Crystal  Symmetry  Functional  Computed E_g,dir − E_g (G0W0, no excitonic effects) [eV]
AlNbO4  Pbcn  G₀W₀@r²SCAN  0.20